DFT results

The (021) face of CoRu₃ (No. 65) was studied in r2SCAN meta-GGA, where its surface energy equals 2.41 J/m2.
Within Boltzmann equation in the hybrid HSE06, with Zn's mass set to 24.3, Ge₂NiO₆Zn (No. 15) (temperature: 300, mass of: Zn, mass: 24.3) (remark: without scattering by spins) is found to have a lattice thermal conductivity along the b axis at 300 K from the Boltzmann transport equation in HSE06 with the atomic mass of one element changed of 5.88 W/(m K) and a c-axis lattice thermal conductivity κl at T = 300 K from Boltzmann transport with the HSE06 hybrid functional and a modified mass for one element of 9.60 W/(m K).
The (10-1) face of As₄Ba₃Cu₄ (No. 12) was studied in r2SCAN meta-GGA, where its surface energy equals 0.66 J/m2.
Cd2Sn2As3P (C2) was studied in HSE06 hybrid DFT, where its phonon mean free path at 50% cumulative lattice thermal conductivity at 300 K (BTE, HSE06) equals 298.3 nm and its relative weight of the four-phonon channel in the scattering of phonons that carry heat, from HSE06-based Boltzmann transport at 300 K equals 15.8 %.